DFT results

## VMoN2 in P-6m2, -1.5% biaxial strain in the (0001) plane, other dimensions held
PBEsol results
mean nearest-neighbour (NN) spacing: 2.070 Å
shortest N–X distance (X in the first shell): 2.029 Å
longest N bond length in the first coordination shell: 2.146 Å

## VO2 in P42/mnm, on the lattice of SnO2
PBEsol results
mean nearest-neighbour (NN) spacing: 2.039 Å
⟨dNN⟩ (V site, 6-fold coordination): 2.067 Å

## NbAsO5 in P4/nmm, +2% uniaxial strain along [110], other dimensions held
PBE results
mean nearest-neighbour (NN) spacing: 1.728 Å
shortest O–X distance (X in the first shell): 1.709 Å
longest O bond length in the first coordination shell: 1.774 Å

## wurtzite H4NF, +2.25% shear strain between [1-100] and [0001]
PBE results
mean nearest-neighbour (NN) spacing: 1.153 Å
shortest F–X distance (X in the first shell): 1.660 Å
longest F bond length in the first coordination shell: 1.672 Å

## Sc3InN4 (scandium indium nitride) in R-3m, +3.6% uniaxial strain along [1-100], other dimensions held
PBE results
mean nearest-neighbour (NN) spacing: 2.282 Å
shortest N–X distance (X in the first shell): 2.266 Å
longest N bond length in the first coordination shell: 2.383 Å

## intermetallic Mn3Fe3Ga2 in Amm2, +3% biaxial strain in the (010) plane, other dimensions held
PBEsol results
mean nearest-neighbour (NN) spacing: 2.455 Å
shortest Mn–X distance (X in the first shell): 2.398 Å
longest Mn bond length in the first coordination shell: 2.741 Å

## NbReS4, sheet
PBEsol results
mean nearest-neighbour (NN) spacing: 2.387 Å
height difference Δz between the highest and lowest atoms: 3.164 Å
lattice parameter along the a axis: 5.485 Å
b: 6.342 Å
⟨dNN⟩ (Nb site, 6-fold coordination): 2.441 Å

## HfTi2Ta3N6 in Pmm2, +1.5% uniaxial strain along [001], other dimensions held
PBE results
mean nearest-neighbour (NN) spacing: 2.178 Å
shortest Ti–X distance (X in the first shell): 2.144 Å
longest Ti bond length in the first coordination shell: 2.298 Å

## Pb2ZrTiO6 (lead zirconium titanium oxide) in Pmm2, +2.25% biaxial strain in the (010) plane, other dimensions held
PBEsol results
mean nearest-neighbour (NN) spacing: 2.035 Å
shortest Pb–X distance (X in the first shell): 2.452 Å
longest Pb bond length in the first coordination shell: 2.949 Å

## BiSbS3, sheet
PBE results
mean nearest-neighbour (NN) spacing: 2.730 Å
height difference Δz between the highest and lowest atoms: 6.596 Å
lattice parameter along the a axis: 3.990 Å
b: 6.920 Å
mean first-shell distance at the S site: 2.836 Å

## Pb4Mg2S5Se in P3m1, on the lattice of Mg2Cd4S5Se
PBE results
mean nearest-neighbour (NN) spacing: 2.502 Å
⟨dNN⟩ (Pb site, 4-fold coordination): 2.665 Å

## In5Al3N8 in C2/m, +1% biaxial strain in the (010) plane, other dimensions held
r2SCAN results
mean nearest-neighbour (NN) spacing: 2.178 Å
shortest N–X distance (X in the first shell): 2.121 Å
longest N bond length in the first coordination shell: 2.356 Å

## intermetallic Pd2ScHg in Fm-3m, on the lattice of Pd2AuHg
LDA results
mean nearest-neighbour (NN) spacing: 2.751 Å
⟨dNN⟩ (Sc site, 8-fold coordination): 2.751 Å

## ErVO4 (erbium vanadium oxide) in I-4m2, on the lattice of ErTaO4
PBEsol results
mean nearest-neighbour (NN) spacing: 1.955 Å
⟨dNN⟩ (V site, 6-fold coordination): 1.954 Å

## Pd2TeSeS2, 2D sheet, +1% biaxial strain in its plane
PBE results
mean nearest-neighbour (NN) spacing: 2.355 Å
height difference Δz between the highest and lowest atoms: 1.550 Å
shortest Se–X distance (X in the first shell): 2.300 Å
longest Se bond length in the first coordination shell: 2.472 Å

## C15 LaNi2 in Fd-3m, +1% biaxial strain in the (110) plane, other dimensions held
PBE results
mean nearest-neighbour (NN) spacing: 2.766 Å
shortest La–X distance (X in the first shell): 3.064 Å
longest La bond length in the first coordination shell: 3.217 Å

## PbOS in P4/nmm, on the lattice of MoOS
PBE+D3(BJ) results
mean nearest-neighbour (NN) spacing: 2.383 Å
⟨dNN⟩ (Pb site, 4-fold coordination): 2.245 Å

## LaRh3Ga2 in P6/mmm, +2% biaxial strain in the (0001) plane, other dimensions held
PBEsol results
mean nearest-neighbour (NN) spacing: 2.646 Å
shortest Ga–X distance (X in the first shell): 2.518 Å
longest Ga bond length in the first coordination shell: 2.518 Å

## Al3Ga3P2As4 in P3m1, +3.38% shear strain between [1-100] and [0001]
PBEsol results
mean nearest-neighbour (NN) spacing: 2.402 Å
shortest Ga–X distance (X in the first shell): 2.369 Å
longest Ga bond length in the first coordination shell: 2.455 Å

## Hf4SeS3Te4, 2D sheet, -1% biaxial strain in its plane
PBEsol results
mean nearest-neighbour (NN) spacing: 2.638 Å
height difference Δz between the highest and lowest atoms: 3.438 Å
shortest Hf–X distance (X in the first shell): 2.505 Å
longest Hf bond length in the first coordination shell: 2.873 Å

## SnSi7 in Cm, on the lattice of Si7Ge
PBEsol results
mean nearest-neighbour (NN) spacing: 2.334 Å
⟨dNN⟩ (Sn site, 4-fold coordination): 2.481 Å

## PbZrO3 (lead zirconium oxide) in Pm-3m, on the lattice of PbTiO3
PBE results
mean nearest-neighbour (NN) spacing: 2.148 Å
⟨dNN⟩ (Zr site, 6-fold coordination): 1.983 Å

## MnCl2 (manganese chloride) in C2/m, on the lattice of MnBr2
rev-vdW-DF2 results
mean nearest-neighbour (NN) spacing: 2.573 Å
⟨dNN⟩ (Cl site, 3-fold coordination): 2.576 Å

## intermetallic IrCoCu2Al4 in Cmm2, +2.25% uniaxial strain along [010], other dimensions held
PBE results
mean nearest-neighbour (NN) spacing: 2.545 Å
shortest Co–X distance (X in the first shell): 2.556 Å
longest Co bond length in the first coordination shell: 3.114 Å

## MgO (magnesium oxide), +4.5% biaxial strain in the (111) plane, other dimensions held
PBEsol results
mean nearest-neighbour (NN) spacing: 2.168 Å
shortest O–X distance (X in the first shell): 2.168 Å
longest O bond length in the first coordination shell: 2.168 Å

## Ru5Pt in P-6m2, +1.5% biaxial strain in the (0001) plane, other dimensions held
PBE results
mean nearest-neighbour (NN) spacing: 2.660 Å
shortest Ru–X distance (X in the first shell): 2.624 Å
longest Ru bond length in the first coordination shell: 2.798 Å

## ZnCd2S2Se in P3m1, +4.5% shear strain between [0001] and [1-100]
PBE results
mean nearest-neighbour (NN) spacing: 2.510 Å
shortest Zn–X distance (X in the first shell): 2.467 Å
longest Zn bond length in the first coordination shell: 2.487 Å

## Ti4SSe7 in P3m1, on the lattice of Mo4SSe7
r2SCAN+D3(BJ) results
mean nearest-neighbour (NN) spacing: 2.496 Å
⟨dNN⟩ (Ti site, 6-fold coordination): 2.503 Å

## epsilon-FeSi, +1% biaxial strain in the (111) plane, other dimensions held
PBE results
mean nearest-neighbour (NN) spacing: 2.283 Å
shortest Si–X distance (X in the first shell): 2.272 Å
longest Si bond length in the first coordination shell: 2.787 Å

## PtZr2S3Se3, 2D sheet
PBE results
mean nearest-neighbour (NN) spacing: 2.526 Å
height difference Δz between the highest and lowest atoms: 3.446 Å
lattice parameter along the a axis: 3.708 Å
b: 18.45 Å
⟨dNN⟩ (Zr site, 6-fold coordination): 2.645 Å

## YScInN3 (yttrium scandium indium nitride) in Cm, +4.5% shear strain between [001] and [010]
r2SCAN results
mean nearest-neighbour (NN) spacing: 2.275 Å
shortest Sc–X distance (X in the first shell): 2.228 Å
longest Sc bond length in the first coordination shell: 2.434 Å

## CuNiCl4 (copper nickel chloride) in Cmmm, on the lattice of CuFeCl4
PBEsol results
mean nearest-neighbour (NN) spacing: 2.311 Å
⟨dNN⟩ (Ni site, 6-fold coordination): 2.350 Å